According to r2SCAN, AuGeTeO6 [C2] has a ρ of 7.42 g/cm³ and an atomization energy per atom of 3.93 eV atom⁻¹.

According to optB86b-vdW, Ge2Sb [R-3m] (NM calculation) has a ρ of 5.41 g/cm³ and a density of states at the Fermi level of 0.105 per eV per atom.

At the r2SCAN level, ZnGeP2 [P-42c] shows a ρ of 4.17 g/cm³, a decomposition energy (negative if stable) of 14 meV/atom and an atomization energy per atom of 3.30 eV atom⁻¹. As measured, ZnGeP2 (chalcopyrite, I-42d) has a density of 4.175 g/cm³.

According to vdW-DF3-opt2, Pb3Ta2SeS3 [R3m] has a ρ of 9.19 g/cm³, a decomposition energy (negative if stable) of 25 meV/atom and a density of states at the Fermi level of 0.37 per eV per atom.

At the r2SCAN level, NaSr11B4N12 [P4/mmm] shows a ρ of 4.09 g/cm³, a decomposition energy (negative if stable) of 57 meV/atom, an atomization energy per atom of 4.70 eV atom⁻¹ and a density of states at the Fermi level of 0.09 per eV per atom.

According to r2SCAN, Pt10Au3Zn3 [Pmma] has a ρ of 18.52 g/cm³, a decomposition energy (negative if stable) of 22 meV/atom, an atomization energy per atom of 4.72 eV atom⁻¹ and a density of states at the Fermi level of 0.75 per eV per atom.

At the r2SCAN level, Na3B3C20 [Pm-3n] shows a ρ of 3.36 g/cm³, a decomposition energy (negative if stable) of 377 meV/atom and an atomization energy per atom of 6.43 eV atom⁻¹.

According to r2SCAN, V3ReFeSb [Amm2] has a ρ of 9.09 g/cm³, a decomposition energy (negative if stable) of 113 meV/atom, an atomization energy per atom of 4.98 eV atom⁻¹ and a density of states at the Fermi level of 0.61 per eV per atom.